[hybrid DFT (HSE06)] MgO (magnesium oxide) [P6_3mc], (11-20) facet, film 6.5 angstroms in thickness: calculated minimum direct energy gap = 4.524 eV [experimental value: bulk MgO (rocksalt, Fm-3m): band gap 7.5 eV (direct)]
[MACE-MPA-0 (machine-learned potential)] KIrS2 [R-3m]: volume per atom = 21 A^3/atom
[TPSS] IrPtNi2Si4 [Pm] (remark: doubtful: it includes the strain energy of another functional's geometry): formation enthalpy = -0.6 eV atom⁻¹
[hybrid DFT (HSE06)] Ca2VN3 (calcium vanadium nitride) [Cmc2_1], neutral native nitrogen interstitial, supercell size: 36 atoms: calculated largest spacing between adjacent energy levels near the Fermi level = 2.389 eV, calculated energy gap between occupied and unoccupied states = 2.389 eV, total spin magnetic moment of the cell = 1 Bohr magnetons, maximum atom-resolved spin moment = 0.250 Bohr magnetons